[hybrid DFT (HSE06)] tetragonal AgSc₄AlSe₈ (space group P4̄2m): calculated smallest direct gap = 2.581 eV, hole mass (harmonic mean over directions) = 1.168 m_e
[hybrid DFT (HSE06)] tetragonal Ga₄Al₂P₃As₃ (space group P4̄m2), +1.5% uniaxial strain along [100]: calculated smallest direct gap = 2.008 eV
[DD-r²SCANH] tetragonal Cs₂K₂Mg₄SbAs₃ (space group I4mm), +1.5% biaxial strain in the (001) plane, other dimensions held: calculated smallest direct gap = 2.108 eV
[HSE06+D3(BJ)] trigonal aluminum sulfide (space group P3m1), on the lattice of Al2Se3: calculated smallest direct gap = 3.354 eV; vs lab value: unstrained Al2S3 (α, P61): band gap = 4.1 eV (300 K)
[hybrid DFT (HSE06)] hexagonal lanthanum oxide: calculated smallest direct gap = 5.386 eV; vs lab value: La2O3 (C-form, Ia-3): optical gap = 5.6 eV (film, onset of strong absorption, UV absorption edge)
[hybrid DFT (HSE06)] monoclinic Al₃Tl₂P₃S₃ (space group Pm): calculated smallest direct gap = 2.002 eV
[M06-SX] orthorhombic MgPb₂Sn₂Se₅ (space group Imm2): calculated smallest direct gap = 0.731 eV
[DFT-PBEsol] CuGaC4N4 (space group P-43m), +1.5% uniaxial strain along [111], other dimensions held: calculated smallest direct gap = 3.281 eV
[hybrid DFT (HSE06)] tetragonal Mg₃Zn₂Se₅ (space group I4̄m2): calculated smallest direct gap = 3.027 eV
[DFT (r2SCAN)] orthorhombic Al₃BAs₄ (space group Amm2): calculated smallest direct gap = 0.749 eV
[B3LYP] hexagonal Mg₂CdBN₃ (space group P6₃/mmc): calculated smallest direct gap = 1.176 eV
[DD-r²SCANH] tetragonal KCl₂F (space group P4/mmm), on the lattice of RbCl2F: calculated smallest direct gap = 5.961 eV
[B3LYP] cubic Cs₂NaAlF₆ (space group Fm3̄m): calculated smallest direct gap = 9.098 eV
[hybrid DFT (HSE06)] tetragonal NaBe₄As₃ (space group P4/mmm): calculated smallest direct gap = 1.626 eV
[hybrid DFT (HSE06)] monoclinic Sc₂InAlN₄ (space group Cm): calculated smallest direct gap = 2.647 eV
[DD-PBE0] orthorhombic PbTi₂SnO₆ (space group Amm2), +1.2% biaxial strain in the (001) plane: calculated smallest direct gap = 2.478 eV